First-principles data

r2SCAN+rVV10 run on a free-standing (100) film of 6 cation layers cut from polar orthorhombic (Pca21) ZrO2, polar axis c, 1×2 cell, bare, doped with 1 Ca for Zr and 1 O vacancy per 51 Å² cell, dopants in the outermost cation layer (remark: not checked against measurements; the doped film is only metastable) finished: Ca incorporation energy per Ca (rock-salt CaO in, monoclinic ZrO2 out) = -0.074 eV per Ca, change in vacuum-level offset upon doping (face nearer the dopants minus far face) = -0.69 eV
one-shot HSE06 on r2SCAN+rVV10 orbitals and geometries run on free-standing (001) slab of monoclinic (P21/c) HfO2 with 6 cation layers, 2×1 cell, bare, doped with 1 Ca for Hf and 1 O vacancy per 53 Å² cell, dopants in the middle layers (remark: not checked against measurements) finished: Ca incorporation energy per Ca (rock-salt CaO in, monoclinic HfO2 out) = 1.618 eV per Ca